Computed values

According to r2SCAN meta-GGA, a V_N–F complex near the Al2O3/Al0.25Ga0.75N(0001) interface (4.0 Å into the Al0.25Ga0.75N from interface 1, the Ga face, (0001), of Al0.25Ga0.75N against Al2O3) (remark: one site in one model; not checked against measurements) has a passivation reaction energy relative to F2 molecules, with the Fermi level at Al0.25Ga0.75N midgap (negative if exothermic) of -4.89 eV and a ΔE_pass for HF → 1/2 H2 passivation (exothermic < 0), E_F at midgap of Al0.25Ga0.75N of -2.07 eV. According to r2SCAN meta-GGA, a near-interfacial N-DB (backed by 2 Si, F added) in the Si3N4/Si(001) stack (1.4 Å into the amorphous Si3N4 from interface 2) (remark: one site in one model; the site was built around H, so may be tight; a lower structure may be missing; not checked against measurements) has an energy of the passivation reaction with respect to free F2 molecules, for a Fermi level at the center of the Si bandgap (negative values exothermic) of -0.83 eV and a ΔE_pass (from HF, 1/2 H2 released, E_F at Si midgap, negative if exothermic) of 1.99 eV.